DFT results

amorphous SiO2 surface with OH at an areal density of 4.1 nm⁻², Si atom (in C2H5OSi; bonded to O, and to 3 O of the surface) of the adsorbed product of the step O-H* + (O)2Si(OEt)2* → (O)3Si(OEt)* + EtOH (earlier: Si(OEt)4 binds at O-H and loses OEt as EtOH, then the grafted group loses OEt as EtOH to another O-H), coverage 0.69 per nm² by PBEsol ΔSCF on r2SCAN+rVV10 geometries (remark: not checked against measurements; one small patch, and a learned potential made the glass; the surface is metastable, as it has a lower form; the product may have lower forms) -> core-level Si 2p3/2 binding-energy shift (relative to Si bonded to 4 O in gaseous Si(OEt)4) 1.18 eV
amorphous Ga-Zn oxide (Ga:Zn = 2:1), O atom (bonded to 1 Ga and 3 Zn at 1.87 to 2.10 Å), defect-free, quenched sample 3 by r2SCAN with semicore states (remark: such values missed their lab check; a learned potential made the glass) -> C_Q (e²qQ/h) of ¹⁷O -3.79 MHz
MoCp2Cl2 adsorbed on Mo(110) precovered with 9.1 O per nm², 1.75 nm² cell by r2SCAN+rVV10//rev-vdW-DF2 (remark: the same calculation in rev-vdW-DF2 missed its lab check on clean surfaces) -> adsorption energy (negative values indicate binding) -2.87 eV
B4 ZnO, Al(Zn) defect, charge +1, C3v symmetry, local vibrational mode: the 4th highest of 5, 2-fold degenerate, in a phonon gap by DFT (r2SCAN) (remark: its lab check passed, but had no case like this) -> vibrational frequency in the harmonic approximation 306 cm-1
bare RuAl(110), ordered monolayer of the phosphonic acid C2H7O3P (R-PO(OH)2 → RPO3H* + ½ H2, R = ethyl), 3.19 molecules per nm², 2 per cell by BEEF-vdW on rev-vdW-DF2 geometries (remark: this kind of calculation missed its lab check; r2SCAN+rVV10's magnetism here may be an artefact; such changes were mostly too negative) -> work function shift relative to the uncoated surface -1.38 eV
single gold adatom on the (111) surface of TiN with a full monolayer of fluorine where the next nitrogen layer would be by r2SCAN+rVV10 (remark: this method missed its lab check on barriers; the adatom is metastable, as it's lower once it enters or rearranges the surface; a lower route may have been missed; an idealized termination) -> lowest hopping diffusion barrier 0.165 eV
Ta2C (space group P-3m1), Sc diffusion via vacancies, on Ta's site, paired with a vacancy of Ta by DFT (r2SCAN) -> Sc magnetic moment in the lowest-energy configuration 0.2 Bohr magnetons, relaxation volume in the lowest-energy state 0.3 Å3, nearest scandium-carbon separation in the lowest-energy state 2.26 Å
cubic GaAs, N(i) defect, in its lowest form at each charge by DD-r2SCAN -> E(0/1−) - E_VBM 0.94 eV, pressure derivative of the (0/-1) level position above the valence-band maximum -3 meV/GPa, pressure coefficient of the depth of the (0/-1) charge transition level below the conduction band edge 116 meV/GPa
surface reaction SiH3CH3(ads) → SiH2CH3(ads) + H(ads) on Co/Si-terminated CoSi(100) initially covered with CH3 at 6.8 per nm², 1.17 nm² cell by rev-vdW-DF2 (remark: this method missed its lab check on clean surfaces' barriers; the layer rearranges into a higher form than its reference, and a lower one may exist; any barrier to entering the layer is left out) -> E_TS relative to the gas-phase reactant -0.26 eV
the aqueous equilibrium [Co(C3H4N2)2(H2O)4]²⁺ ⇌ [Co(C3H4N2)2(OH)(H2O)3]⁺ + H⁺, ligand, in any protonation state: pyrazole by ωB97M-V/C-PCM//B3LYP-D4 with no outer waters and a literature proton hydration energy (remark: the same calculation in ωB97M-V/SMD missed its lab check) -> pK_a at 25 °C 7.6
gas-phase dissociation AsH2(hmds)⁻ (in loosely held pieces) → AsH(hmds)⁻ + H, hmds: bis(trimethylsilyl)amido by ωB97M-V//ωB97X-D3(BJ) (remark: not checked against measurements) -> D(0 K) 1.60 eV
non-crystalline In–Ga–Zn oxide with [In]:[Ga]:[Zn] = 2:1:3, Zn atom (bonded to 3 O; to 4 O without the defect; 2.94 Å from the defect) at interstitial H (charge -1; as H on metal; nearest metals Zn at 1.7 Å, In at 1.9 Å, Zn at 2.9 Å, Zn at 3.4 Å and Ga at 3.5 Å) by DFT (r2SCAN) (remark: such values missed their lab check; a learned potential made the glass; usually not the lowest form at this charge; includes a lasting rearrangement of the glass) -> ⁶⁷Zn quadrupolar coupling constant C_Q 54.2 MHz, η_Q 0.55
reactant complex of the gas-phase protolysis Si(CH3)3(N(CH3)2) + CH3C(O)OH → Si(CH3)2(N(CH3)2)(OC(CH3)(O)) + CH4, singlet by PBE0-D3(BJ)//ωB97X-D3(BJ) (remark: not checked against measurements) -> enthalpy relative to the separated reactants at 298 K -47.2 kJ/mol
OsAl (space group Pm-3m), Cd diffusion via vacancies, on Os's site, paired with a vacancy of Os by optB86b-vdW on r2SCAN geometries (remark: the same calculation in r2SCAN missed its lab check; an upper bound) -> activation energy of diffusion at a fixed vacancy concentration 2.69 eV
Al2SbAs (space group P-4m2), Co on Al's site, an ordered alloy, in the growth that favours it most, with chemical potentials relative to the elements of -0.6 eV for Co and -0.47 eV for Al by r2SCAN+rVV10 with HSE06 band edges (remark: not checked against measurements) -> defect formation energy of the +2 charge state for E_F at the valence band edge 2.57 eV, defect formation energy of the 0 charge state for E_F at the valence band edge 2.08 eV, defect formation energy of the -1 charge state for E_F at the valence band edge 2.63 eV, defect formation energy of the -2 charge state for E_F at the valence band edge 4.34 eV, defect formation energy with E_F halfway between the VBM and CBM 1.97 eV
N-decorated O vacancy near the interface of amorphous HfO2 on amorphous InGa3Zn2O8, 5.8 Å into the amorphous HfO2 from interface 1 by DFT (r2SCAN) (remark: one site in one model; a metastable level in HSE06; the defect moves or rebonds away from this site; includes a wider rearrangement of the stack; the same calculation in HSE06 missed its lab check) -> (+3/+2) charge transition level above the a-InGa3Zn2O8 VBM 1.26 eV, (+1/0) charge transition level above the a-InGa3Zn2O8 VBM 1.46 eV
nitrogen ingress at the Si/Ti-terminated (0001) face of Ti5Si3, the most weakly bound atom of an adsorbed layer of 10.4 N atoms/nm² (5 per cell), with the others left on the surface, from its most stable site on the surface to that up to 2.15 Å deep by RPBE on rescaled rev-vdW-DF2 geometries (remark: not checked against measurements; metastable, as a structure with one of the layer's atoms under the surface lies lower; the highest saddle may be that of a move along the surface; not the effective barrier, as the route passes a lower minimum that would trap the atom) -> energy of the saddle point relative to the starting site, without zero-point energy 0.05 eV
a-InGaZnO4 (cooling rate 3 K/ps), O atom (bonded to 1 In, 1 Ga and 1 Zn; 3.76 Å from the defect) at interstitial H (charge -1; as H on metal; nearest metals Zn at 1.6 Å, Ga at 1.7 Å, Zn at 3.0 Å, Ga at 3.2 Å and In at 3.3 Å) by HSE06 on r2SCAN geometries (remark: such values missed their lab check; a learned potential made the glass; usually not the lowest form at this charge) -> C_Q (e²qQ/h) of ¹⁷O 6.60 MHz
m-Hf0.5Zr0.5O2 (-111) slab in vacuum (P21/c, 8 cation layers), Hf and Zr in alternate planes, with 4 × (O replaced by 2 F) on each face per 44 Å² cell by one-shot HSE06 on r2SCAN+rVV10 orbitals and geometries (remark: this method missed its lab check; the k-mesh can miss a band edge) -> ionization energy from the bulk VBM averaged over both surfaces 10.32 eV
anatase TiO2 (space group I4_1/amd), Mg(Ti) defect, net spin 2 μB at charge +2 and 1 μB at charge +1 by DFT (r2SCAN) (remark: the same atoms are lower as another defect; one charge would lose its carrier to a band; the host also self-traps holes; such energies were too low in their lab check) -> vertical photoionisation energy for hole release from charge state +2 0.99 eV
w-AlN, As(N) defect, net spin 1 μB at charge +3 and 2 μB at charge +2 by hybrid DFT (HSE06) (remark: the spin is unsure; a lower electronic state was found; one vibration describes it poorly; such barriers missed their lab check, and real ones can be far lower) -> ΔE_b for hole capture, q = +2 (classical, from potential energy curves along the configuration coordinate) 0.43 eV
Ge(110) with a single hydrogen atom chemisorbed on each first-layer germanium atom, etch step (*Ge)GeF3 → *GeF + GeF2(g) (GeF2 leaving; once the site has reacted with 2 HF), 1.36 nm² cell by r2SCAN+rVV10 (remark: may include the relief of strain in an etched pit) -> zero-point energy correction to ΔE_rxn, products separated -0.06 eV
an antiparallel bilayer of CdI2-type ZnBr2 on ZrS2 in AbC BaC stacking, sites lettered from the bottom, anions in capitals, strained to a common lattice by HSE06-D3(BJ) on r2SCAN+rVV10 geometries (remark: not checked against measurements) -> change in electrostatic potential from the bottom vacuum to the top vacuum 45.7 mV
amorphous Co65Mo35, melt-quenched, begun with parallel moments by DFT (PBEsol) (remark: a learned potential made the glass) -> mean site moment size 0.29 Bohr magnetons, maximum atomic magnetic moment magnitude 1.32 Bohr magnetons